crystal & space group & system & method & remark & ΔE$_f$ [eV atom⁻¹] & experimental value \\
\hline
In2Si2O7 & C2/m & - & DFT (PBEsol) & doubtful: it includes the strain energy of another functional's geometry & -2.3 & - \\
ordered In$_{0.5}$Ga$_{0.25}$Al$_{0.25}$N & Cm & - & PBE+SOC & doubtful: it includes the strain energy of another functional's geometry & -0.4 & - \\
Mg$_2$ZnCl$_6$ & C2/m & 2D sheet, 1L & MACE-MPA-0+D3(BJ) (machine-learned potential) & - & -1.8 & - \\
PtPb$_4$ & P4/nbm & - & PET-OMat-S (machine-learned potential) & - & -0.1 & - \\
In$_2$GaAl$_3$As$_6$ & Cm & - & DFT (PBEsol) & - & -0.3 & - \\
LaPd$_2$Al$_2$ & P4/nmm & - & DFT (PBEsol) & - & -0.8 & - \\
Sb$_2$S$_3$ & R$\bar{3}$m & - & PBE+D3(BJ) & - & -0.3 & Sb2S3 (orange): formation enthalpy = -147.3 kJ/mol \\
YTaC2 & R-3m & - & DFT (r2SCAN) & - & -0.7 & - \\
AlInN2 & Cm & - & DFT (r2SCAN) & doubtful: it includes the strain energy of another functional's geometry & -0.8 & - \\
MnFeNi & P3m1 & - & DFT (PBEsol) & - & 0.0 & - \\
ordered CuIn$_{0.5}$Al$_{0.5}$O$_2$ & Pnnm & - & MACE-MPA-0+D3(BJ) (machine-learned potential) & - & -1.7 & - \\
La$_2$Ni$_5$Cu$_5$ & Amm2 & - & DFT (PBE) & - & -0.3 & - \\
Cu2S & P43212 & - & PET-OMAD-S (machine-learned potential) & - & -0.2 & Cu2S (α): formation enthalpy = -79.5 kJ/mol, or -0.275 eV/atom (298.15 K) \\
MgAgAs-type HfNiSn & - & - & DFT (r2SCAN) & - & -0.7 & - \\
NbMo$_3$Se$_5$Te$_3$ & P3m1 & - & DFT (PBE) & doubtful: it includes the strain energy of another functional's geometry & -0.5 & - \\
Au$_2$ZnSiO$_4$ & P$\bar{3}$m1 & - & PBE+D3(BJ) & - & -1.0 & - \\
Cd$_2$ZnS$_2$Se & Imm2 & - & DFT (PBEsol) & - & -0.7 & - \\
NbMoWReS$_8$ & Pmm2 & - & PET-MAD-S 1.6 (machine-learned potential) & doubtful: it includes the strain energy of another functional's geometry & -0.9 & - \\
MgFeB$_4$ & P6/mmm & - & DFT (PBE) & - & -0.1 & - \\
CoCuSn2 & P-3m1 & - & RPBE & doubtful: it includes the strain energy of another functional's geometry & 0.2 & - \\
RbAuI$_3$ & C2/m & - & rVV10 & doubtful: it includes the strain energy of another functional's geometry & -1.0 & - \\
Bi1 Ge1 Sb1 Te4 & R3m & - & r2SCAN+rVV10 & doubtful: it includes the strain energy of another functional's geometry & -0.1 & - \\
InGa$_2$Al$_3$N$_6$ & P31m & - & DFT (LDA) & - & -1.2 & - \\
YScTaNbO$_8$ & P2 & - & DFT (PBEsol) & - & -3.2 & - \\
CuSnO$_2$ & P4mm & 2D sheet, 1L & vdW-DF & doubtful: it includes the strain energy of another functional's geometry & -0.8 & - \\
NbSSe & R3m & - & vdW-DF-cx & doubtful: it includes the strain energy of another functional's geometry & -1.1 & - \\
VNbO4 & Pmma & - & DFT (PBEsol) & - & -2.5 & - \\
ordered Sn$_{0.5}$Ge$_{0.5}$O$_2$ & P$\bar{4}$2$_1$m & - & SevenNet-0+D3(BJ) (machine-learned potential) & - & -1.8 & - \\
ordered TlIn$_{0.5}$Ga$_{0.5}$Se$_2$ & I$\bar{4}$2m & - & DFT (PBE) & - & -0.5 & - \\
alpha-GeSe & Pnma & 2D sheet, 1L & DFT (LDA) & - & -0.1 & - \\
ordered Hf$_{0.5}$Zr$_{0.5}$N & P4/mmm & - & DFT (PBEsol) & - & -2.0 & - \\
Al$_8$C$_4$SO$_3$ & R3m & - & DFT (r2SCAN) & doubtful: it includes the strain energy of another functional's geometry & -1.1 & - \\